{"formula": "amorphous Al2O3 bearing 7.2 OH groups per square nanometer", "case": "surface O atom (bonded to 3 Al; 3.3 Å below the adsorbate-free surface's top heavy atom) beside intact adsorbed CF2, adsorbate coverage of 0.90 per nm²", "xc": "r2SCAN ΔSCF on r2SCAN+rVV10 geometries", "remark": "its lab check passed, but had no case like this; one small patch, and a learned potential made the glass; the surface is metastable, as it has a lower form; at best metastable, as a reacted form is lower; a bond of the surface opens", "O 1s core ionization energy (relative to the vacuum level of the surface with no adsorbate, calibrated using one experimental peak) [eV]": 536.96, "oxygen 1s core-electron binding energy shift (ΔCEBE) from the same level in the substrate [eV]": 0.93, "initial-state O 1s chemical shift referenced to the substrate signal [eV]": 0.91, "final-state relaxation term in BE(O 1s) − BE(substrate O 1s) [eV]": 0.02}
{"formula": "quartz (SiO2)", "sg": "P3_221, trigonal", "case": "As_{O} defect, μ_tot(q = +2) = 1 μB, μ_tot(q = +1) = 0 μB, q = +2 in a metastable atomic configuration", "xc": "hybrid DFT (HSE06)", "remark": "the spin is unsure; a lower state was found; such energies were too low in their lab check", "vertical optical emission energy, conduction band to defect, charge +2 before capture [eV]": 5.16, "optical ionization energy (vertical) for hole detrapping from charge +2 [eV]": 2.67}
{"formula": "the reaction C2H4* + O* → CH2CH* + OH* on Mo(110)", "xc": "harmonic transition-state theory on rev-vdW-DF2", "remark": "this method missed its lab check on barriers", "200 °C forward rate constant per site at unit coverages, log10(k/s⁻¹)": -0.9, "300 °C forward rate constant per site at unit coverages, log10(k/s⁻¹)": 1.6, "400 °C forward rate constant per site at unit coverages, log10(k/s⁻¹)": 3.3, "log10 of the site-normalized backward rate constant in s⁻¹ at unit coverages, 300 °C": 6.8}
{"formula": "clean Ru(0001) single-crystal surface", "case": "ordered monolayer of the carboxylic acid C3H6O2 (R-COOH → RCOO* + ½ H2, R = ethyl), 1-molecule cell, 5.29 molecules/nm²", "xc": "optB88-vdW on rev-vdW-DF2 geometries", "remark": "not checked against measurements; noisy by about 0.05 eV", "work function Φ of the uncoated substrate [eV]": 5.32}
{"formula": "monoclinic HfO2", "case": "C_{O} defect, charge +1, spin 1/2, on the O site with 3 Hf at a mean 2.08 Å, about C1 symmetry, nucleus: O with 3 Hf at 2.05 to 2.13 Å, 2.72 Å from the atom with the most spin", "xc": "r2SCAN on HSE06 geometries", "remark": "in a test radical the isotropic part was over 25% off the all-electron value", "¹⁷O hyperfine coupling (Axx + Ayy + Azz)/3 [MHz]": -10.5, "A_dip(¹⁷O) (A∥ = A_iso + 2A_dip) [MHz]": -4.39}
{"formula": "CuAu-I ordered InGaAs2", "case": "(V_{Ga}–V_{As}) defect complex, In and Ga in alternate (001) planes (the real alloy is mostly random), charge -2, atom: Ga with 3 As at 2.41 Å, 3.0 Å from the defect", "xc": "DFT (r2SCAN)", "remark": "the vacancy's electrons may be shared out unevenly", "net Bader charge on Ga in the ground state [e]": 0.60, "shift in the QTAIM atomic charge of Ga from its value in the defect-free crystal [e]": -0.08}
{"formula": "amorphous InGaZnO4", "case": "O atom (bonded to 1 In, 1 Ga and 2 Zn; to 1 In, 1 Ga and 1 Zn without the defect; 3.79 Å from the defect) at interstitial H (charge +1; as a hydroxyl; nearest metals Zn at 2.3 Å, Zn at 2.6 Å, Zn at 2.6 Å, Zn at 2.7 Å and Ga at 2.8 Å)", "xc": "DFT (r2SCAN)", "remark": "not checked against measurements; a learned potential made the glass; without the cell's charged background, about 0.2 eV higher per unit of positive charge; with the core hole its sign may differ", "O 1s XPS binding energy shift (initial-state approximation) referenced to the mean of all O sites in the defect-free film [eV]": 0.56, "defect-induced initial-state shift in the O 1s binding energy of the same atom [eV]": 0.75}
{"formula": "otherwise bare Si(001)-(2×1)", "case": "reaction CH2* → CH* + H* (decomposition of an adsorbed fragment; the group's H moves to a surface Si atom that is two bonds from its site) bridging the two atoms of one dimer (Si and Si), 2.36 nm² supercell", "xc": "rev-vdW-DF2//r2SCAN+rVV10", "remark": "r2SCAN+rVV10 missed its lab check on barriers", "activation energy [eV]": 2.17, "reverse barrier [eV]": 1.63}
{"formula": "Pt_3 on single-layer WSe2", "case": "most stable cluster geometry obtained, surface reaction not included", "xc": "r2SCAN+rVV10", "remark": "this method missed its lab check", "energy gain per atom on clustering of isolated adatoms (positive if clustering is favourable) [eV]": 0.80, "E_(N−1) + E1 − EN (adsorbed clusters and isolated adatom) [eV]": 1.95, "ΔE per atom relative to bulk metal [eV]": 2.64, "binding energy per atom relative to free atoms (positive = bound) [eV]": 3.47}
{"formula": "surface decomposition of SiH3Br* to SiH2Br* + H* on the Si termination of Mo3Si(110)", "xc": "RPBE//rev-vdW-DF2", "remark": "it probably has a faster way to split; the top lies below the separated reactants or products", "ETS − EIS, with the adsorbed reactant as initial state [eV]": 0.16, "apparent activation energy relative to the gas-phase reactant [eV]": -0.77}
{"formula": "reaction 1/2 [IrCl3]2(g) + 1/2 SiH3N(CH3)2(g) → Ir(s) + 1/2 SiHCl3(g) + 1/2 CH3NCH2(g) + 3/2 HCl(g)", "xc": "r2SCAN+rVV10//rev-vdW-DF2", "remark": "this method missed its lab check, putting depositions too far uphill", "ZPE-uncorrected reaction energy (electronic energies only) [eV]": -2.47, "reaction free energy ΔG(T = 200 °C, pi = 1 bar for each gas) [eV]": -3.51, "reaction free energy ΔG(T = 300 °C, pi = 1 bar for each gas) [eV]": -3.70, "reaction free energy ΔG(T = 400 °C, pi = 1 bar for each gas) [eV]": -3.90}
{"formula": "neutral Ti atom interacting with a neutral Hf atom in vacuum", "case": "lowest electronic state found, relative to the separated-atom limit", "xc": "scalar-relativistic MP2", "remark": "not checked against measurements; lacks spin-orbit coupling, which matters here; far from CCSD(T), as second order isn't enough", "interaction energy ΔE_int at 1.3 Å [eV]": 27.13, "interaction energy ΔE_int at 1.4 Å [eV]": 14.82, "interaction energy ΔE_int at 1.5 Å [eV]": 7.224, "interaction energy ΔE_int at 1.6 Å [eV]": 2.575}
{"formula": "clean (110) facet of W", "case": "reaction Mo(NMe2)4 → C8H23MoN4* + H* (by C-H scission; Mo(NMe2)4 = tetrakis(dimethylamido)molybdenum) at a full inhibitor layer of butanethiol (bound by BuSH → C4H9* + S* + ½ H2; 2.7 per nm²), less one molecule per cell,, surface cell area 1.48 nm²", "xc": "r2SCAN+rVV10", "remark": "an unconfirmed saddle", "d(C–H) of the reacting pair at the TS [Å]": 1.52, "d(H–W) of the reacting pair at the TS [Å]": 1.83, "d(C–W) of the reacting pair at the TS [Å]": 2.53}
{"formula": "uncovered (111) face of copper", "case": "surface Cu atom (bonded to H and 9 Cu, and to Si of the adsorbate; 0.1 Å above the adsorbate-free surface's top heavy atom; one of 2 alike) beside intact adsorbed SiH2Cl2, adsorbate coverage of 1.14 per nm²", "xc": "r2SCAN ΔSCF on r2SCAN+rVV10 geometries", "remark": "its lab check passed, but had no case like this", "Cu 2p3/2 core-level binding energy (CLBE, Fermi-level reference, aligned to one measured peak) [eV]": 933.42, "copper 2p3/2 core-electron binding energy shift (ΔCEBE) from the same level in the substrate [eV]": 0.62, "initial-state Cu 2p3/2 chemical shift referenced to the substrate signal [eV]": 0.86, "final-state relaxation term in BE(Cu 2p3/2) − BE(substrate Cu 2p3/2) [eV]": -0.24}
{"formula": "wurtzite GaN with Be on 8.33% of the cation sites and Zr on 8.33% of the cation sites", "case": "stress-free, one quasi-random Ga40Be4Zr4N48 cell, single domain", "xc": "DFT (LDA)", "remark": "the same calculation in r2SCAN+rVV10 missed its lab check", "piezoelectric strain constant d33 [pm/V]": 4.5, "piezoelectric strain constant d31 [pm/V]": -2.1, "piezoelectric strain constant d15 [pm/V]": -3.6, "thin-film piezoelectric coefficient d33,f along c, substrate-clamped [pm/V]": 3.17}
{"formula": "Hf2Al", "sg": "I4/mcm", "case": "r2SCAN structure", "xc": "DFT (PBEsol)", "vF (Fermi-surface average) [×10⁵ m/s]": 3.49}
{"formula": "free pair of neutral thallium atoms", "case": "lowest-energy electronic solution found, head-on encounter, energy as ECM", "xc": "scalar-relativistic PBE0", "remark": "not checked against measurements; lacks spin-orbit coupling, which matters here", "distance of closest approach r0 at E = 1 eV [Å]": 2.243, "distance of closest approach r0 at E = 3 eV [Å]": 2.095, "distance of closest approach r0 at E = 10 eV [Å]": 1.864, "distance of closest approach r0 at E = 30 eV [Å]": 1.617, "distance of closest approach r0 at E = 100 eV [Å]": 1.336}